Calculated properties

We ran RPBE on P migration along the Σ5 (210)[001] symmetric tilt grain boundary in fcc Cu (remark: the same calculation in r2SCAN missed its lab check) and found that its relative stability of substitutional P (energy above the lowest-energy P state there) is 0.00 eV, its energy difference between the substitutional P–vacancy pair on Cu sites and the most stable state of P there is 0.28 eV and its relative stability of the P interstitial/interstitialcy (energy above the lowest-energy P state there) is 0.11 eV.